Computed values

1. Si₃N₄ (P6₃/m), β-Si3N4-type structure, in compression along [10-10], other stresses relaxed: DFT-r2SCAN (remark: not checked against measurements) first-peak true compressive stress of the perfect crystal 31.5 GPa, nominal compressive strain at the stress maximum 12 %, ideal strength normalized by Young's modulus 0.091